DFT results

[DFT-r2SCAN] ordered GaP0.5Sb0.5 (P3m1): electronic density of states near the Fermi level (within about 0.2 eV) = 0.030 states/eV per atom
[TPSS] CrTaN2 (P4/mmm), spins ferromagnetic: electronic density of states near the Fermi level (within about 0.4 eV) = 0.434 states/eV per atom, near-E_F spin polarization = 3.54 %, largest local magnetic moment (spin contribution) = 2.485 Bohr magnetons